Calculations on Ag2SiTe4Zn [I-42m, tetragonal] with HSE06 + spin-orbit coupling yield a thermoelectric power of the undoped crystal at 600 K with density-of-states scattering of -542 μV K⁻¹ and a thermoelectric power of the undoped crystal at 900 K with density-of-states scattering of -362 μV K⁻¹.